First-principles data

According to revPBE+D3(BJ), Ga<sub>2</sub>In<sub>2</sub>PSbAs<sub>2</sub> in C2, #5 (remark: doubtful: it includes the strain energy of another functional's geometry) has an energy of mixing ΔE<sub>mix</sub> (reference states: In<sub>2</sub>Ga<sub>2</sub>PAs<sub>3</sub> and In<sub>2</sub>Ga<sub>2</sub>PSb<sub>3</sub>, both in space group C2) of 6.156 meV per atom.